First-principles data

[EAM (force field)] NiCoFe2 in Fm-3m, #225: bulk modulus = 157 GPa
[PBEsol] Cr2Ta5WN8 in Cm, #8, lattice fixed to that of WMo5Cr2N8: density of states within about 0.4 eV of the Fermi level = 0.414 states/eV per atom, spin polarisation near the Fermi level = -1.88 %, largest spin moment on one atom = 0.332 μB
[PBEsol] Ba2ZrTiO6 in Fm-3m, +1% biaxial strain in the (001) plane: mean electron mass = 0.61 m_e
[PBE] Al7P3As4 in C2, +2% biaxial strain in the (001) plane: volume = 22.9 Å³/atom
[revTPSS] Al2Co4NbTi in P4/mmm, #123: calculated band gap = 0.00 eV
[PBE] Mo2AlCuS8 in P2, #3: volume = 17.7 Å³/atom
[PBEsol] TiSSe, two-dimensional structure, lattice fixed to that of ReSSe: mean distance to the nearest neighbour = 2.405 Å, height between the outermost atoms = 3.347 Å, mean distance from the Ti site to its 6 nearest neighbours = 2.440 Å
[PBE+U] Ti3MnO4F6 in Fm-3m, #225: largest spin moment on one atom = 4.700 μB
[PBE] Cu2KPBr in I4mm, #107, at p = 2 GPa: lattice constant a = 3.809 Å, density = 4.353 g/cm³, mean distance to the nearest neighbour = 2.590 Å, mean distance from the Cu site to its 2 nearest neighbours = 2.256 Å
[GLLB-SC] TiZrS4 in P3m1, -0.75% uniaxial strain along [11-20] (remark: doubtful): mean electron mass = 0.98 m_e
[AM05] zinc-blende MgSe: energy of formation = -1.21 eV/atom; vs experimental value: MgSe (phase not stated): formation enthalpy = -65.2 kcal/mol (298 K)
[PET-MAD-S 1.6 (machine-learned potential)] Re3MoO12 in P4/mmm (remark: without LO-TO splitting): top optical phonon = 1049 cm-1
[PBE] TaBiO4 in I41/a, #88: energy of formation = -2.18 eV/atom
[rigid-ion Morse (force field)] hexagonal delafossite CuScO2, (10-10) biaxial strain, ε = -2.4%: energy relative to the unstrained cell = -3.216 meV/atom, mean in-plane stress, positive in tension = -0.796 GPa
[SevenNet-0 (machine-learned potential)] ordered Cd0.5Zn0.5S in P3m1, #156: energy relative to the Pm structure = 4.08 meV/atom
[PET-MAD-S 1.6 (machine-learned potential)] ordered AlP0.5As0.5 in R3m, #160, (0001) in-plane biaxial strain of +2.4%, no out-of-plane cell relaxation: energy relative to the unstrained cell = 13.46 meV/atom, mean in-plane stress, positive in tension = 3.963 GPa